Simulation summary

According to LC-ωPBE-D3(BJ)/SMD//B3LYP-D4 with no outer waters, the aqueous conversion of [Mo(OH)3(H2O)3]⁺ (distorted octahedral, triplet) to [Mo(OH)3(H2O)2]⁺ (trigonal bipyramidal, triplet) (any H2O consumed or released counted as liquid water) (remark: not checked against measurements) has a change in standard Gibbs free energy at 25 °C of -3.6 kJ mol⁻¹.
At the LAK ΔSCF on r²SCAN geometries level, the nearest metal to an H on metal at an O vacancy holding one H (charge -1; with two electrons trapped on metals) in amorphous In-Ga oxide (In:Ga = 1:1) (remark: not checked against measurements; a learned potential made the glass; some sites may ionize in a larger cell; most sites are probably less stable than at charge +1) shows a 1-sigma scatter of the Ga 2p core-electron binding energy shift (ΔCEBE) across 7 sites where the atom concerned is gallium of 0.18 eV.
According to B2GP-PLYP-D3(BJ)//ωB97X-D3(BJ), the gas-phase dissociation PH(OMe) → PH + OCH3 (remark: not checked against measurements) has a 0 K bond dissociation energy of 3.32 eV.
At the HSE06 level, interstitial fluorine in amorphous InGaZnO$_{4}$ quenched at 270 K/ps (site-averaged, E$_{F}$ at the CBM, relative to ½F$_{2}$) (remark: a learned potential made the glass; not checked against measurements) shows an E$_{f}$ (q = -1) of -3.29 eV.
According to r2SCAN, interstitial H at the metastable form of the Σ5 (310)[001] symmetric tilt grain boundary in θ-CuAl2 (area per solute atom of 0.91 nm²) (remark: not checked against measurements; a lower structure may exist) has a Rice-Wang strengthening energy per solute atom (positive = strengthening, negative = embrittling), solute in its most stable site on either fracture surface of -0.48 eV, a change in work of separation per area, solute in the most favourable surface site on either side of the fracture of -0.08 J/m2 and a solute segregation energy to the free surface of CuAl$_{2}$, interstitial bulk reference, most favourable site on either fracture surface (negative favours segregation) of -0.75 eV.
At the rev-vdW-DF2 level, solid Ni(C4H10O2PS2)2 (C4H10O2PS2 has SMILES CCOP(=S)([S-])OCC) (molecular crystal, sp. gr. P21/c, Z(primitive) = 2) shows a mean Ni–S bond distance of 2.222 Å, a shortest S···H contact between neighbouring molecules of 2.94 Å, a shortest C···H contact between neighbouring molecules of 2.85 Å, a shortest O···H contact between neighbouring molecules of 2.65 Å and a shortest Ni···C contact between neighbouring molecules of 4.18 Å.
At the PBE0-D3(BJ) level, the gas-phase reaction Ti(OiPr)4 + HF → TiF(OiPr)3 + iPrOH (remark: not checked against measurements) shows a reaction enthalpy change, ΔH$_{rxn}$ (298 K) of -41.5 kJ mol⁻¹ and a molar reaction entropy Δ_rS_m at 298 K and 1 bar of 32 J/(mol K).
At the r²SCAN-D4//ωB97X-D3(BJ) level, the gas-phase dissociation HNsBu2 → CH3CHNHCH(CH3)CH2CH3 + C2H5 (parent molecule: di-sec-butylamine) (remark: not checked against measurements) shows a 0 K bond dissociation energy of 2.92 eV.
According to r2SCAN, a Zn atom (with a share of the trapped electrons; neighbours O at 2.08, 2.10, 2.14 and 2.20 Å; nearest metal Zn at 2.52 Å; 4.44 Å from the defect) at interstitial H (charge -1; as a hydroxyl; nearest metals Ga at 2.4 Å, Zn at 2.5 Å, Zn at 2.5 Å, Zn at 2.6 Å and Zn at 3.0 Å) in amorphous GaZnO_x (Ga/Zn = 1/2) (remark: such values missed their lab check; a learned potential made the glass; it may ionize in a larger cell; metals trap two of the electrons, and in HSE06 such forms are almost never as stable as charge +1) has a ⁶⁷Zn C_Q of 16.9 MHz and an electric field gradient asymmetry parameter of 0.43.
At the r²SCAN-D4//ωB97X-D3(BJ) level, gaseous Si(OMe)3(StBu) (name: (tert-butanethiolato)trimethoxysilane) (remark: not checked against measurements) shows a VIE of 8.54 eV, an IE_ad of 8.05 eV, an adiabatic EA (anion relaxes to weakly associated fragments) of 0.59 eV and a negative-ion vertical detachment energy (ion made up of loosely held fragments) of 3.14 eV.
According to scalar-relativistic PBE0, the silver–antimony neutral-atom pair in isolation (lowest-lying state found, measured from the free-atom dissociation limit) (remark: not checked against measurements) has a V(r = 0.8 Å) of 667.3 eV, a V(r = 0.9 Å) of 420.5 eV, a V(r = 1 Å) of 272.2 eV, a V(r = 1.1 Å) of 177.3 eV, a V(r = 1.2 Å) of 113.9 eV and a V(r = 1.3 Å) of 73.03 eV.
According to transition-state theory on rev-vdW-DF2//r²SCAN+rVV10, the reaction O-[C4H12NSi]* + Hf(NMe2)4 → O-Hf(NMe2)3* + [C4H12NSi]NMe2 (Hf(NMe2)4 = tetrakis(dimethylamido)hafnium) at a full inhibitor layer of bis(dimethylamino)dimethylsilane (bound by SiMe2(NMe2)2 + H* → SiC4H12N* + C2H7N; 2.0 per nm²), less one molecule per cell, on β-Si$_{3}$N$_{4}$(0001) with surface group densities of 6.0 nm⁻² (OH) and 6.0 nm⁻² (NH) (1.50 nm² surface unit cell, gas-phase pressure of 10 Pa) (remark: not checked against measurements; a structure isn't fully relaxed; an upper limit; from a constrained structure, not a true saddle; the final products' energy is unknown; the slab has a lower form; the true top may be higher; with estimated vibrations) has a log10 of the net turnover frequency in s⁻¹ at 150 °C, neglecting competing reactions of -15.5, a log10 of the net turnover frequency in s⁻¹ at 250 °C, neglecting competing reactions of -13.3 and a log10 of the net turnover frequency in s⁻¹ at 350 °C, neglecting competing reactions of -11.8.